Simulation summary

ferroelectric orthorhombic hafnium(IV) oxide, substitutional Ta on the Hf site next to substitutional Zr on the Hf site, charge 0, spin 1/2, about C1 symmetry, nucleus: O with 3 Hf at 2.03 to 2.14 Å, 3.47 Å from the atom with the most spin
functional: r2SCAN on HSE06 geometries
remark: the electron may be partly the host's own; in a test radical the isotropic part was over 25% off the all-electron value
isotropic ¹⁷O hyperfine coupling a: -7.42 MHz
axial ¹⁷O hyperfine coupling b (A∥ = a + 2b): -1.10 MHz

amorphous multicomponent oxide with In, Ga and Zn cations in a mole ratio of 1:1:4, O atom (neighbours Zn at 1.97 Å (which has 3 O), Zn at 1.99 Å (4 O), In at 2.12 Å (6 O), Zn at 2.15 Å (4 O); H at 2.24 Å; 2.04 Å from the defect) at an O vacancy with one H 4.2 Å away (charge -1; as H on metal; the missing O was bonded to 4 Zn; the metals nearest to the vacant site are Zn at 1.5 Å, Zn at 1.7 Å, In at 2.1 Å, Zn at 2.7 Å and Zn at 3.3 Å)
functional: r2SCAN ΔSCF
remark: not checked against measurements; a learned potential made the glass; it may ionize in a larger cell; metals trap two of the electrons, and in HSE06 such forms are almost never as stable as charge +1; without the cell's charged background, about 0.2 eV higher per unit of positive charge
core-level O 1s binding-energy shift (relative to its element's mean in the defect-free film): -0.83 eV

α-quartz SiO2 (10-10) slab, vicinal silanol coverage 7.6 nm⁻², etch step (*O)3Si(OH) + HF(g) → (*O)2SiF(OH) + *OH (HF breaking the Si-O back bond, with a neighbouring group of the surface as the proton's relay), in-plane cell area of 1.31 nm²
functional: transition-state theory on HSE06-D3(BJ)//r2SCAN+rVV10
remark: r2SCAN+rVV10 missed its lab check on barriers
log10 of the rate of crossing the barrier in s⁻¹ (from the gas at 1 Torr, per free site, 250 °C): -13.8
log10 of the rate of crossing the barrier in s⁻¹ (from the gas at 1 Torr, per free site, 600 °C): -7.5
log10 of the rate constant of crossing the barrier in s⁻¹ (from the adsorbed state, 25 °C): -25.6
log10 of the rate constant of crossing the barrier in s⁻¹ (from the adsorbed state, 250 °C): -9.5
log10 of the rate constant of crossing the barrier in s⁻¹ (from the adsorbed state, 600 °C): -0.9

an α-In2Se3-type monolayer of GaInTe3 (Te-Ga-Te-In-Te from the bottom), the polar form is the one with its fourfold metal below, in the reversed form with its fourfold metal above, on the polar form's lattice
functional: r2SCAN
remark: not checked against measurements; the gap closes away from the polar form, so it's sensitive to the k-mesh; the reversed form is unstable
energy relative to the polar form: 386.30 meV per 5-atom cell

reaction Ru(C6H6)(chd)* → Ru(cyclo[CCHCHCHCHCH])(chd)* + H* on Al-terminated RuAl(100) precovered with 1.2 chd per nm², 1.61 nm² cell, chd: 1,3-cyclohexadiene
functional: r2SCAN+rVV10//rev-vdW-DF2
remark: the same calculation in rev-vdW-DF2 missed its lab check on clean surfaces' barriers; the barrier may be too low, as DFT didn't follow the whole path
activation barrier from the adsorbed reactant: 0.93 eV
energy of the transition state less that on the clean surface, both relative to the gas: -0.10 eV

Pd(111) slab, initially bare, with Br surface coverage of 5.1 atoms per square nanometre, cell area 0.79 nm²
functional: r2SCAN+rVV10
remark: its electronic state is in doubt; r2SCAN+rVV10's magnetism here may be an artefact; this method missed its lab check on level shifts
work function: 5.39 eV
change in work function from the unmodified surface: 0.14 eV

Al(CH3)3 on Al/Ni-terminated NiAl(110) with 2.4 dmap nm⁻² preadsorbed, 1.64 nm² cell, dmap: 1-dimethylamino-2-propoxide
functional: rev-vdW-DF2
remark: the layer has a lower arrangement that the search missed
Al-C bond length within the adsorbate: 1.97 Å

polar orthorhombic (Pca21) HfO2 with La on 3.12% of the cation sites and H on 1.56% of the anion sites, zero external stress, one Hf31LaO63H SQS supercell, one domain, index 1 for the long axis and 3 for the polar axis, pointing along P relative to fluorite
functional: LDA
remark: not checked against measurements
piezoelectric constant d33: -2.7 pm/V
piezoelectric constant d31: -1.6 pm/V
piezoelectric constant d32: -1.8 pm/V
piezoelectric constant d15: -1.7 pm/V
piezoelectric constant d24: 7.0 pm/V
piezoelectric constant d33,f of a clamped film (along c): -3.83 pm/V